Calculated properties

According to RPBE on rescaled r²SCAN geometries, P migration by the interstitial mechanism in TiSi2 (Cmcm) (at rest P takes a site of Si and pushes that atom out) (remark: not checked against measurements; the lowest interstitial has a host atom off its site, which may take a high barrier to reach; in the undisturbed crystal it would dissolve less, bind to vacancies more strongly and perhaps move faster; a lower path may have been missed; reaching this path from the most stable site may cost more) has a diffusion barrier in the (010) plane without zero-point correction of 1.15 eV and a diffusion barrier in the (010) plane with r2SCAN zero-point correction of 1.14 eV.